Computed values

EuTiCr3As5 (space group R-3m) by r2SCAN (remark: the magnetic order is undecided) → net magnetization 0.69 μB/atom
BaCuRuO5 (space group P42/mmc) by r2SCAN → net magnetization 0.00 μB/atom
BeCr2O4 (space group Fd-3m) by r2SCAN → net magnetization 0.00 μB/atom
NiSn2O5 (space group P-1) by r²SCAN+U+rVV10 → net magnetization 0.00 μB/atom
VRuAs (space group F-43m) by r2SCAN → net magnetization 0.00 μB/atom
Cu2RuO5 (space group P21) by r2SCAN → net magnetization 0.04 μB/atom
α-lithium aluminum hydride by r²SCANh → net magnetization 0.00 μB/atom
Ta2MoN5 (space group Pnma) by r2SCAN → net magnetization 0.00 μB/atom
TlCuF3 (space group I4/mcm) by r2SCAN → net magnetization 0.00 μB/atom
Ni2FeSbO6 (space group R3) by PBE0 → net magnetization 0.50 μB/atom
Hf2TcPd (space group Fm-3m) by r2SCAN → net magnetization 0.00 μB/atom
CaMn5Al7 (space group Imm2) by r2SCAN → net magnetization 0.00 μB/atom